DFT results

r²SCAN+U run on Li3CoGa3O8 (space group R-3m) finished: electron mass m* in the basal (ab) plane = 14 m_0, conduction-band effective mass along c = 25 m_0
r²SCAN+rVV10 run on C18H14F4I2N2S2 (space group P-1, No. 2) finished: effective mass of electrons in the [01−1] direction = 3.9 m_0, effective mass of electrons at an angle of 21° to [1−1−1] = 21 m_0, effective mass of electrons at an angle of 18° to [110] = 47 m_0
r2SCAN meta-GGA run on CuMo2SbO8 (space group C2/c, No. 15) finished: me* (3° from [001]) = 1.1 m_0, me*[010] = 2.5 m_0, effective mass of conduction electrons along a direction inclined 3° to the reciprocal lattice vector a* = 17 m_0
r²SCAN+rVV10 run on CsNaIrCl6 (space group P312, No. 149) finished: electron mass m* in the basal (ab) plane = 12 m_0